Simulation summary

compound & space group & case & theory & heat of formation [eV/atom] & observed \\
\hline
tetragonal Tl2PdBr4 & P4/mmm & - & r²SCAN+rVV10 & -0.7 & - \\
triclinic La15ScSi24O72 & P1 & - & r²SCAN & -3.3 & - \\
orthorhombic Pt15WSe16 & Fmm2 & - & r²SCAN & -0.3 & - \\
Nb4O5 & P42/nmc & - & r²SCAN & -2.4 & - \\
hexagonal Ni3Sn & P63/mmc & - & r²SCAN & -0.1 & formation enthalpy = -24.6 kcal/mol (MgCd3 type, 298 K) \\
tetragonal Mg14HgCdO16 & P4/mmm & - & HSE & -2.4 & - \\
rhombohedral La2Pt6Si & R-3m & - & r²SCAN & -1.0 & - \\
tetragonal Cd8Zn23CoTe32 & P-42m & - & r²SCAN+rVV10 & -0.5 & - \\
ZrMoAl & Amm2 & - & r²SCAN & -0.4 & - \\
monoclinic Cu2ZnSiTe2Se2 & C2 & - & HSE & -0.4 & - \\
monoclinic Y6Sb5Se & C2/m & - & r²SCAN & -1.5 & - \\
orthorhombic ZrVW & Imma & nonmagnetic calculation & r²SCAN & -0.1 & - \\
tetragonal Sr2PoTe & P4/nmm & - & r²SCAN & -1.9 & - \\
Mg2Rh3Zn & Cmmm & - & r²SCAN & -0.5 & - \\
tetragonal KAg3Cu4Al8Te16 & I-4 & - & HSEsol & -0.5 & - \\
trigonal Ca2Au6Sb & P-3m1 & - & r²SCAN & -0.6 & - \\
ScZrP & Pnma & - & r²SCAN & -1.2 & - \\
orthorhombic HfVTc & Imma & - & r²SCAN & -0.4 & - \\
TiBe16Si15As32 & I-4 & - & r²SCANh & -0.3 & - \\
rhombohedral ordered GeTe0.5Se0.5 & R-3m & - & r²SCAN+rVV10 & -0.1 & - \\
MgZnC8O8N12H20Cl4 & P-1 & - & HSE06+D3 & -0.8 & - \\
Nb2SeF14 & P21/c & - & r²SCAN+rVV10 & -2.9 & - \\
monoclinic SbTe2Se6 & C2/m & - & r²SCAN+rVV10 & -0.1 & - \\
triclinic FeSi4P4 & P1 & - & r²SCAN+rVV10 & -0.3 & - \\
tetragonal LiAcN & P4/nmm & - & r²SCAN & -0.9 & - \\
orthorhombic Y2In & Pnma & nonmagnetic calculation & r²SCAN & -0.5 & - \\
monoclinic CaZn2Se3 & Cc & - & r²SCAN+rVV10 & -1.2 & - \\
monoclinic LuWO4 & P2/c & - & r²SCANh & -2.9 & - \\
rhombohedral CoNiSi4 & R-3m & - & r²SCAN & -0.4 & - \\
tetragonal BaEuZr2O6 & P4/mmm & - & HSE & -3.4 & - \\
cubic MnPt3B & Pm-3m & - & r²SCAN & -0.3 & - \\
orthorhombic Ti3CO2 & Fddd & - & r²SCAN & -2.2 & - \\